According to r2SCAN, Al2EuGe (210) (Pnma, No. 62) (outermost layer Al, subsurface Ge) has a local magnetic moment of the topmost Eu atoms of 6.82 Bohr magnetons.